DFT results

Calculations on a bilayer of GaSe-type Ga2SSe (S-Ga-Ga-Se from the bottom) on PtSe2 in AbC CbbC stacking (registry given bottom first, anions in caps, strained to a shared lattice constant a) with optB86b-vdW (remark: not checked against measurements; sensitive to the choice of valence shells) yield an energy relative to AbC AccA stacking of 80.21 meV per unit cell and a vertical separation between the closest atomic planes of neighboring layers of 3.758 Å.

With optB86b-vdW, we obtain for an antiparallel bilayer of GaSe-type AlSe on ZrS2 in AbC BaaB stacking (sites lettered from the bottom, anions in capitals, strained to a common lattice) (remark: not checked against measurements; sensitive to the choice of valence shells) an energy relative to AbC AccA stacking of 14.35 meV per unit cell and a vertical separation between the closest atomic planes of neighboring layers of 3.164 Å.